Computed values

Ru(0001) surface covered by a quarter monolayer of oxygen on hcp sites in a (2×2) pattern, reaction Hf(NMe2)4 → C8H23HfN4* + H* (by C-H scission, on the surface's metal atoms; Hf(NMe2)4 = tetrakis(dimethylamido)hafnium), slab cell with a surface area of 1.01 nm²
functional: r2SCAN+rVV10
remark: crowded by its periodic images
atoms-in-molecules (AIM) charge of the reacting Ru atom at the transition state: 0.03 e
atoms-in-molecules (AIM) charge of the reacting C atom at the transition state: 0.70 e
atoms-in-molecules (AIM) charge of the reacting H atom at the transition state: -0.22 e